DFT results

formula & symmetry & system & method & remark & static k value \\
\hline
LiZrRuAs & F4̄3m, cubic & - & GGA-PBEsol & - & 34.4 \\
Rb₄H₃Cl & Pm3̄m, cubic & - & GGA-PBEsol & - & 10.5 \\
Sr2ThLi2Se5 & C2/m & on the lattice of Sr2ThLi2S5 & GGA-PBEsol & doubtful & 16.0 \\
Zn₃Ga₂Se₆ & R3, rhombohedral & +2% strain along [0001], no Poisson relaxation & r²SCAN & - & 9.9 \\
CaZn₃W₄O₁₆ & P2, monoclinic & - & GGA-PBEsol & - & 18.9 \\
AgGaSTe & Cc, monoclinic & - & r²SCAN & doubtful & 11.0 \\
BeCdO2 & I-42d & at 3 GPa & r²SCAN & - & 11.2 \\
BaAsBS4 & C2/m & - & r²SCAN & - & 13.1 \\